With HSE06 hybrid DFT, we obtain for interstitial Pt in InAl7N8 [#8] (alloy with an ordered atomic arrangement) (remark: a further charge may be stable; a lower state may be missing; this method missed its lab check) a highest stable charge of 4 e and a lowest stable charge of 0.00 e.